DFT results

OH-terminated amorphous SiO2 (4.1 OH nm⁻²), those unreacted O-H bonds that were held in place (1 per cell) around the step O-H* + (O)2Hf(NEtMe)2* → (O)3Hf(NEtMe)* + HNEtMe (earlier: Hf(NEtMe)4 binds at O-H and loses NEtMe as HNEtMe, then the grafted group loses NEtMe as HNEtMe to another O-H), slab model with a cell area of 1.5 nm²
functional: finite-field PBEsol
remark: not checked against measurements; one small patch, and a learned potential made the glass; the product may have lower forms; each bond is taken as a local mode
sum of the infrared intensities of their stretching vibrations after the step, for light polarized along the surface normal: 0.0 km/mol

Si3N4 (amorphous, surface NH2: 4.3 nm⁻², surface NH: 4.3 nm⁻²), those unreacted N-H bonds that were held in place (6 per cell) around the step N-H* + SiMe3(NMe2) → N-SiMe3* + HNMe2, slab model with a cell area of 1.2 nm²
functional: finite-field PBEsol
remark: not checked against measurements; one small patch, and a learned potential made the glass; the product may have lower forms; each bond is taken as a local mode
sum of the infrared intensities of their stretching vibrations after the step, for light polarized along the surface normal: 83 km/mol